DFT results

SevenNet-0 (machine-learned potential) gives AlAu₃Pd₃Ni in #5 a relative energy E_rel (reference: C2/c ordering) of 5.571 meV per atom.
DFT-PBEsol predicts that VCeO₄ in #15 (using the CeNbO₄ cell parameters) has a mean NN distance of 1.853 angstrom and an average V-site bond length (4 nearest neighbors) of 1.745 angstrom.
DFT-r2SCAN gives Bi₂SnAgTe₄ in #10 (P = 2 GPa) a N(E) within ~0.2 eV of E_F of 0.588 states/eV per atom.
Experimentally, FeCo (Pm-3m) has an ordered moment of 3 μB (CuZn type, for Fe, ordered state). PBEsol+SOC predicts that B2 FeCo in #221 has a N(E) within ~0.2 eV of E_F of 0.814 states/eV per atom, a highest spin moment of any atom of 2.730 Bohr magnetons and a highest atom-resolved orbital moment m_L in absolute value of 0.067 Bohr magnetons.
DD-RSH-CAM gives nitronium nitrate (N₂O₅) a computed band-gap energy of 6.01 eV.
r2SCAN+SOC predicts that VCa₂O₄ in #139 has a N(E) within ~0.2 eV of E_F of 0.261 states/eV per atom, a highest spin moment of any atom of 0.956 Bohr magnetons and a highest atom-resolved orbital moment m_L in absolute value of 0.023 Bohr magnetons.
DFT-r2SCAN predicts that MoRu₂TiN₄ in #164 (P = 3 GPa) has a N(E) within ~0.2 eV of E_F of 0.800 states/eV per atom.
DFT-HSE06 gives Rb₂GeBr₂I₂ in #139 (-1% equibiaxial strain in (001)) a computed E_g^dir of 1.669 eV, a m_h* (harmonic average over directions) of 0.174 m₀, an elastic strain energy of 1.096 meV per atom and a mean in-plane stress σ_∥ (positive = tensile) of -0.439 GPa.